{"compound": "Al(110) + 4.4 N/nm² (adsorbed on the bare surface)", "system": "0.90 nm² surface cell", "method": "r²SCAN+rVV10", "remark": "a rebuilt layer, which a real surface needn't reach; from a provisional projection", "ICOHP averaged over the bonds from added N to its Al neighbours (4 bonded, one or more over 0.6 Å higher than the N) [eV]": -5.09, "avg. N-Al ICOBI bond order (added N bonded to 4 Al, ≥1 of them over 0.6 Å above it)": 0.59}